First-principles data

TlNaNiF4 in I4mm, #107 by DFT-r2SCAN → largest on-site spin moment 1.768 μB
CoSiC in F-43m, #216 by DFT-PBEsol → DOS near E_F (about ±0.2 eV) 0.430 states/eV per atom, average band velocity magnitude at E_F 5.194 10⁵ m/s
HfTi2VO8 in P-4m2 by vdW-DF2 → DOS near E_F (about ±0.4 eV) 0.249 states/eV per atom, spin polarization ratio near the Fermi energy 89.94 %, largest on-site spin moment 0.917 μB
Hf2ZrTiO8 in Pmm2, -1% biaxial strain in the (001) plane by DFT-PBE → largest Zr–ligand distance in the first coordination shell 2.150 Å, ε_zz (z normal to the (001) plane) 1.578 %
MnPtAs in F-43m by DFT-PBEsol → bulk modulus 141 GPa
AlIn2GaN2As2 in P2, #3, +1.6% uniaxial strain along [010] by MACE-MPA-0 (machine-learned potential) → atomic volume 18.9 A^3/atom
TlAsI4 in Cmmm, #65 by PET-OMAD-S (machine-learned potential) → atomic volume 41.1 A^3/atom
TaWMo2 in P2/m, #10, +2% biaxial strain in the (001) plane, other dimensions held by SCAN → DOS near E_F (about ±0.2 eV) 0.398 states/eV per atom, average band velocity magnitude at E_F 7.400 10⁵ m/s
HgZnSe2 in P3m1 by DFT-PBE → heat of formation -0.42 eV per atom
Zr2CS MAX phase, at 2.5 GPa by DFT (LDA) → DOS near E_F (about ±0.2 eV) 0.190 states/eV per atom
MgZnO2 in R3m, #160, +2.4% biaxial strain in the (0001) plane by DFT-PBEsol → atomic volume 12.2 A^3/atom
Ca2BiNbO6 in Amm2, #38 by DFT-PBEsol (remark: doubtful) → effective mass of electrons 1.06 m_e